Simulation summary

We ran rev-vdW-DF2 on AlAs2Ga4N3 (space group P1, No. 1) (remark: doubtful: it includes the strain energy of another functional's geometry) and found that its E_mix (ref. Ga4AlN5 and Ga4AlAs5, both I-4) is 194.2 meV/atom.